Computed values

Q: What does LDA give for the point defect In_Ge in Co2Mg2Ge in P4/mbm, No. 127 (doped with 25% indium)?
A: The density of states N(E) averaged over approximately E_F ± 0.4 eV is 0.647 states/eV per atom, the cell spin magnetic moment is 0.005 Bohr magnetons and the maximum atom-resolved spin moment is 0.001 Bohr magnetons.

Task: estimate the MS1 result for the neutral point defect Sr_La in Pt2LaSrP2 in P-3m1, No. 164 (24-atom supercell).
Answer: density of states N(E) averaged over approximately E_F ± 0.4 eV 0.375 states/eV per atom

Task: estimate the r2SCAN+SOC result for Ta3HfC4 in I4/mmm, No. 139.
Answer: density of states N(E) averaged over approximately E_F ± 0.4 eV 0.277 states/eV per atom

Q: What does r²SCAN give for the point defect Te_Se (site 1 of 3) in Ta5Se8 in C2/m, No. 12 (1 of 16 replaced)?
A: The density of states N(E) averaged over approximately E_F ± 0.4 eV is 0.501 states/eV per atom.

Task: estimate the r2SCAN+SOC result for Ga2ZnAuSc4 in R-3m, No. 166.
Answer: density of states N(E) averaged over approximately E_F ± 0.4 eV 0.612 states/eV per atom

Q: What does LDA give for V3Al in Pm-3n?
A: The density of states N(E) averaged over approximately E_F ± 0.4 eV is 1.518 states/eV per atom.

Task: estimate the r²SCAN result for the point defect Ca_Sr in Ni2SrSi2N in I4/mmm, No. 139 (1 of 5 replaced).
Answer: density of states N(E) averaged over approximately E_F ± 0.4 eV 0.338 states/eV per atom

Q: What does r²SCAN give for the neutral point defect V_Hf in Ta3HfSi2 in Fmm2, No. 42 (36-atom supercell)?
A: The density of states N(E) averaged over approximately E_F ± 0.4 eV is 0.526 states/eV per atom.

Task: estimate the r2SCAN+D3(BJ) result for the point defect Si_Sn in NiAs-type CuSn (1 of 16 replaced).
Answer: density of states N(E) averaged over approximately E_F ± 0.4 eV 0.315 states/eV per atom

Q: What does HSEsol give for B2 VRu in Pm-3m?
A: The density of states N(E) averaged over approximately E_F ± 0.4 eV is 1.124 states/eV per atom.

Task: estimate the HSE12s result for the neutral point defect V_Y in Sc2YN in R-3m, No. 166 (36-atom supercell).
Answer: density of states N(E) averaged over approximately E_F ± 0.4 eV 0.794 states/eV per atom

Q: What does optPBE-vdW give for NiPtNb2 in P4/mmm, No. 123?
A: The density of states N(E) averaged over approximately E_F ± 0.4 eV is 0.752 states/eV per atom.

Task: estimate the PBEsol result for Pt12PdIn3 in P4/mmm.
Answer: density of states N(E) averaged over approximately E_F ± 0.4 eV 0.825 states/eV per atom

Q: What does LDA give for BiCoLa3 in R-3m, No. 166?
A: The density of states N(E) averaged over approximately E_F ± 0.4 eV is 0.892 states/eV per atom.

Q: What does PBEsol give for Al9CoRuMo in P1, No. 1?
A: The density of states N(E) averaged over approximately E_F ± 0.4 eV is 0.385 states/eV per atom, the spin polarization around the Fermi energy is -32.86 % and the maximum atom-resolved spin moment is 0.942 Bohr magnetons.

Q: What does PBEsol give for the point defect Cl_F in VMgF6 in R-3, No. 148 (1 of 24 replaced) (remark: doubtful: the cells may differ in a second way, such as a distortion that only some of them made, so their differences needn't come from the stated change)?
A: The density of states N(E) averaged over approximately E_F ± 0.4 eV is 0.494 states/eV per atom.

Q: What does mBEEF give for Y2CaTe3 in P-3m1, No. 164?
A: The density of states N(E) averaged over approximately E_F ± 0.4 eV is 0.369 states/eV per atom.

Q: What does N12-SX give for D019 InTi3 in P63/mmc, No. 194?
A: The density of states N(E) averaged over approximately E_F ± 0.4 eV is 0.690 states/eV per atom.

Q: What does rMGGAC give for Al5Mn in P21/m, No. 11?
A: The density of states N(E) averaged over approximately E_F ± 0.4 eV is 0.578 states/eV per atom.

Task: estimate the r²SCAN result for the neutral point defect V_N (6-fold site) in Ta3TiMg3N8 in R-3m, No. 166 (30-atom supercell).
Answer: density of states N(E) averaged over approximately E_F ± 0.4 eV 0.196 states/eV per atom

Task: estimate the r²SCAN result for Sn3Ge4Si5 in Cm, No. 8.
Answer: density of states N(E) averaged over approximately E_F ± 0.4 eV 0.081 states/eV per atom

Task: estimate the HSE06 result for the neutral point defect Li_i in Ta2EuO6 in P4/mmm, No. 123 (36-atom supercell).
Answer: density of states N(E) averaged over approximately E_F ± 0.4 eV 0.094 states/eV per atom, spin polarization around the Fermi energy -3.11 %, cell spin magnetic moment 27.75 Bohr magnetons and maximum atom-resolved spin moment 6.872 Bohr magnetons

Q: What does PBEsol give for the neutral point defect La_Cu (9-fold site) in Zn7Cu4La3 in C2/m, No. 12 (28-atom supercell) (remark: doubtful: it relaxed to a cell whose proportions differ from the given one's by over 8%)?
A: The density of states N(E) averaged over approximately E_F ± 0.4 eV is 0.588 states/eV per atom.

Task: estimate the PBEsol result for the point defect Te_Se in Y3Se2 in P-3m1, No. 164 (1 of 14 replaced).
Answer: density of states N(E) averaged over approximately E_F ± 0.4 eV 0.722 states/eV per atom

Task: estimate the r2SCAN+SOC result for the point defect Ag_Ti in Mo4Ti in R-3m, No. 166 (1 of 7 replaced).
Answer: density of states N(E) averaged over approximately E_F ± 0.4 eV 0.626 states/eV per atom

Task: estimate the HSE06 result for InSc3C in R-3m, No. 166 (remark: doubtful: the average over energy may be far from the value at the Fermi level itself, and can even change the other way).
Answer: density of states N(E) averaged over approximately E_F ± 0.4 eV 0.116 states/eV per atom

Q: What does PBEsol give for ordered BaAg2Sn1.5Ge0.5 in Amm2, No. 38?
A: The density of states N(E) averaged over approximately E_F ± 0.4 eV is 0.375 states/eV per atom, the Voigt–Reuss–Hill shear modulus is 28.66 GPa, the isotropic Young's modulus in the Voigt–Reuss–Hill (VRH) scheme is 74.29 GPa, the ω_max(Γ) of the simulation cell is 200.4 cm^-1, the E_mix (ref. BaAg2Sn2 and BaAg2Ge2, both I4/mmm) is -4.965 meV/atom and the Poisson's ratio ν_H in the Hill approximation is 0.296.

Q: What does r²SCAN give for the point defect C_N (site 1 of 8) in Cr3W5N8 in P3m1, No. 156 (doped with 4.17% carbon)?
A: The density of states N(E) averaged over approximately E_F ± 0.4 eV is 0.359 states/eV per atom, the spin polarization around the Fermi energy is 14.75 %, the cell spin magnetic moment is 17.77 Bohr magnetons and the maximum atom-resolved spin moment is 1.966 Bohr magnetons.

Q: What does optPBE-vdW give for Ba4N4ClF in C2, No. 5?
A: The density of states N(E) averaged over approximately E_F ± 0.4 eV is 0.400 states/eV per atom.

Q: What does HSE06 give for the neutral point defect V_Zn in Ga3ZnY4 in Pmm2, No. 25 (32-atom supercell)?
A: The density of states N(E) averaged over approximately E_F ± 0.4 eV is 0.684 states/eV per atom.

Q: What does PBEsol give for Ga substituting for In in Ni3InSn2 in P6/mmm (1 in 6)?
A: The density of states N(E) averaged over approximately E_F ± 0.4 eV is 0.434 states/eV per atom.

Q: What does LDA give for the neutral point defect Y_i in Y8NSe3S3 in R-3m, No. 166 (30-atom supercell)?
A: The density of states N(E) averaged over approximately E_F ± 0.4 eV is 0.452 states/eV per atom.